Computed values

HSE run on m-HfO2, Hf-site Os, net magnetization 2 μB (q = 0), 1 μB (q = -1) (remark: such values missed their lab check) finished: luminescence band width at 0 K for capture of an electron by the defect with charge 0 = 0.52 eV